Computed values

Ca2CuGa3Al4 [C222], Ge substituting for Ga (5-fold site), 1 in 9
functional: PET-MAD-S 1.6 (machine-learned potential)
ΔE_sub: 0.13 eV

As2 In4 N1 Sb1 [#160], neutral vacant In site (Va_In) (next to 3 As and 1 Sb), supercell size: 32 atoms, reference: pure elements
functional: DFT (r2SCAN)
E_form: 2.56 eV

Cu3Au-type Pt3In
functional: PBEsol+SOC
N(E) within ~0.2 eV of EF: 0.738 states/eV per atom
mean carrier speed at the Fermi energy: 3.269 10⁵ m/s

Pd13Ni2 intermetallic [#2], neutral vacant Pd site (Va_Pd) (site 4 of 7), 30-atom cell, Ni-rich growth conditions
functional: DFT-PBEsol
E_form: 1.48 eV

cesium lutetium bismuth sulfide (Cs2Lu2Bi2S) [#139], neutral vacant Cs site (Va_Cs), supercell size: 35 atoms, reference: pure elements
functional: rMS-RPBEl
remark: doubtful: it includes the strain energy of another functional's geometry
E_form: 1.27 eV

IrCoGa2 [Fm-3m], Pd substituting for Ir, 1 in 8
functional: PBEsol+DMFT
maximum long-time d-shell magnetic moment in the paramagnetic phase: 0.392 μB
largest instantaneous d-shell magnetic moment: 1.417 μB

Br1 Lu1 S1 [#59], neutral vacant S site (Va_S), supercell size: 24 atoms, reference: pure elements
functional: PET-OMat-S+D3(BJ) (machine-learned potential)
E_form: 5.04 eV

Hf3TaS4Se4 [Cm], neutral Se-on-S antisite (site 2 of 4), 24-atom cell, from the pure elements
functional: r2SCAN+D3(BJ)
E_form: 0.57 eV

Mg2Y3Au3Zn intermetallic [#38], (010) facet, t_film = 19.5 Å
functional: DFT (r2SCAN)
γ_surf: 1.36 J/m²

Mg3Ni2In2 [R-3m], (11-20) surface, 11.2 Å film
functional: DFT (LDA)
remark: doubtful: it includes the strain energy of another functional's geometry
γ_surf: 1.16 J/m²

ordered ZnS0.375Te0.625 [#6], substitutional Cu impurity at the Zn site (Cu_Zn) (site 6 of 8), 1/16 substitution
functional: SG4
ΔE_sub: 0.85 eV

calcium palladium indium antimonide (Ca2Pd4InSb3) [#115]
functional: HISS
N(E) within ~0.4 eV of EF: 0.391 states/eV per atom

Ba3 Bi2 Li1 Na2 Sb1 [#38]
functional: BEEF-vdW
reciprocal of the direction-averaged inverse hole effective mass: 0.201 m_0
enthalpy of mixing ΔH_mix from the P-62m end members Na3Ba3SbBi2 and Li3Ba3SbBi2: -0.494 meV atom⁻¹

Ga5P2As2Sb [C2], In substituting for Ga (next to 2 As and 2 P), 1 in 15
functional: DFT (LDA)
remark: doubtful: it includes the strain energy of another functional's geometry
ΔE_sub: 0.29 eV

S4 Sb6 Se2 Te3, neutral vacant Sb site (Va_Sb) (site 5 of 6) in a sheet, supercell size: 30 atoms, reference: pure elements
functional: DFT-PBEsol
E_form: 1.58 eV

Mo3 Re1 S5 Se3 [#8], neutral vacant S site (Va_S) (site 1 of 5), supercell size: 24 atoms, reference: pure elements
functional: MACE-MPA-0 (machine-learned potential)
remark: doubtful: it includes the strain energy of another functional's geometry
E_form: 2.59 eV

Ru3AuAl4 [Pmmm], Pd substituting for Ru (14-fold site), 1 in 12
functional: DFT (LDA)
remark: doubtful: it includes the strain energy of another functional's geometry
ΔE_sub: -0.30 eV

CoPd2 intermetallic [#71], (001) facet, t_film = 16.2 Å
functional: BEEF-vdW
total magnetic moment per atom: 0.90 Bohr magnetons per atom

Sr4Au3Bi intermetallic [#139]
functional: DFT (r2SCAN)
N(E) within ~0.4 eV of EF: 0.487 states/eV per atom

U2O2Te [I4/mmm], (101) surface, 11.1 Å film
functional: DFT (r2SCAN)
remark: doubtful
N(E) within ~0.2 eV of EF: 0.611 states/eV per atom
spin polarization P close to the Fermi level: 99.96 %

B2 CoSi
functional: r2SCAN-L
N(E) within ~0.4 eV of EF: 0.591 states/eV per atom
spin polarization P close to the Fermi level: -58.46 %
highest spin magnetic moment among all atomic sites: 0.751 μB

lanthanum yttrium lutetium oxide (La2Y2Lu2O9) [#164], substitutional Hf impurity at the Y site (Hf_Y), 1/6 substitution
functional: DFT-PBEsol
remark: doubtful: the cell isn't fully relaxed
ΔE_sub: 1.66 eV

Cr2 Nb1 Ta2 Ti3 W8 [#6]
functional: DFT (r2SCAN)
theoretical density: 14.33 g cm⁻³
mean nearest-neighbour (NN) spacing: 2.642 Å
length of lattice vector a: 7.668 Å
lattice parameter b: 4.483 Å
cell parameter along the c axis: 7.781 Å
β (conventional cell): 109.7 degrees

palladium indium sulfide (Pd2InS3) [#164], substitutional C impurity at the S site (C_S), 1/18 substitution
functional: DFT-PBEsol
ΔE_sub: 3.57 eV

AuIn2Sn2Sb [R-3m], neutral In vacancy, 24-atom cell
functional: DFT (LDA)
remark: doubtful
N(E) within ~0.4 eV of EF: 0.482 states/eV per atom

Hf2Ni2Sn [P42/mnm]
functional: MACE-MPA-0 (machine-learned potential)
E_f: -0.57 eV atom⁻¹

Ga2Al2N3P [R3m], neutral N-on-P antisite, 32-atom cell, from the pure elements
functional: DFT-PBEsol
E_form: -1.37 eV

cobalt indium oxide (Co3In2O8) [#12]
functional: PET-OMat-S (machine-learned potential)
lowest zone-center optical phonon frequency (negative if imaginary): -104.6 cm^-1

ordered La3Sb0.5As1.5Bi [#5]
functional: PET-OMAD-S (machine-learned potential)
polycrystalline transverse sound velocity: 1.430 km/s
ΘD (elastic): 151.3 K

Zr5Te6 [P-3m1]
functional: SOGGA11
remark: doubtful: it includes the strain energy of another functional's geometry
E_f: -1.19 eV atom⁻¹

La5Zn4Al intermetallic [#123]
functional: DFT-PBEsol
single-crystal elastic constant C33: 72.21 GPa
single-crystal elastic constant C44: 38.89 GPa
Voigt-Reuss-Hill Poisson ratio ν_VRH: 0.280
longitudinal sound speed in the polycrystalline material: 3.696 km/s
polycrystalline transverse sound velocity: 2.042 km/s
ΘD (elastic): 230.6 K

F8 Ge2 Zr1 [#12], substitutional Cl impurity at the F site (Cl_F) (site 3 of 3), 1/32 substitution
functional: SG4
remark: doubtful: the cells may differ in a second way, such as a distortion that only some of them made, so their differences needn't come from the stated change
theoretical maximum bandgap in the neighbourhood of the Fermi energy: 4.201 eV
theoretical occupied-unoccupied gap: 4.201 eV